Q: What does ωB97M-V//ωB97X-D3(BJ) give for gaseous Ru(C4H6) (name: (butadiene)ruthenium)?
A: The singlet–triplet splitting ΔEST (triplet minus singlet, no ZPE) is 0.44 eV.